Within r2SCAN+rVV10, a surface Al atom (bonded to F, H and 4 O; 1.8 Å below the adsorbate-free surface's top heavy atom) beside intact adsorbed SiHMe3 on amorphous Al2O3 with 7.2 F per nm² (coverage 0.90 per nm²) (remark: one small patch, and a learned potential made the glass; the surface is metastable, as it has a lower form) is found to have a bond length Al-F of 1.82 Å, a bond length Al-H of 1.82 Å, a shortest bond length Al-O of 1.83 Å and a longest bond length Al-O of 2.01 Å.